Calculated properties

DFT (PBEsol) predicts that diffusion of the pair of substitutional Si and a vacancy on Ta sites along the (10-13) twin boundary in WC-type TaN (remark: not checked against measurements; not relaxed in its magnetic state) has an E_segr vs the same defect in bulk TaN (<0 = bound) of -3.41 eV.